crystal & system & theory & remark & result \\
\hline
6-layer stack of WSe$_{2}$ in AbA BcB AbA BcB CaC AbA stacking & bottom-up stacking notation, uppercase anions & LDA & not checked against measurements & ΔV (electrostatic potential averaged over atomic sites, layer 2 − layer 1, counted from the bottom) -49.7 mV; ΔV (electrostatic potential averaged over atomic sites, layer 3 − layer 2, counted from the bottom) 60.8 mV; ΔV (electrostatic potential averaged over atomic sites, layer 4 − layer 3, counted from the bottom) -63.6 mV; ΔV (electrostatic potential averaged over atomic sites, layer 5 − layer 4, counted from the bottom) -65.5 mV; ΔV (electrostatic potential averaged over atomic sites, layer 6 − layer 5, counted from the bottom) -78.3 mV \\
4-layer GaSe with AbbA CaaC BccB CbbC stacking & bottom-up stacking notation, uppercase anions & LDA & not checked against measurements & ΔV (electrostatic potential averaged over atomic sites, layer 2 − layer 1, counted from the bottom) 41.2 mV; ΔV (electrostatic potential averaged over atomic sites, layer 3 − layer 2, counted from the bottom) 31.0 mV; ΔV (electrostatic potential averaged over atomic sites, layer 4 − layer 3, counted from the bottom) -11.5 mV \\
MoSe$_{2}$ (5 layers) in stacking configuration AbA→BcB→CaC→AbA→CaC & bottom-up stacking notation, uppercase anions & rev-vdW-DF2 & not checked against measurements & ΔV (electrostatic potential averaged over atomic sites, layer 2 − layer 1, counted from the bottom) -43.4 mV; ΔV (electrostatic potential averaged over atomic sites, layer 3 − layer 2, counted from the bottom) -54.7 mV; ΔV (electrostatic potential averaged over atomic sites, layer 4 − layer 3, counted from the bottom) -52.0 mV; ΔV (electrostatic potential averaged over atomic sites, layer 5 − layer 4, counted from the bottom) 40.6 mV \\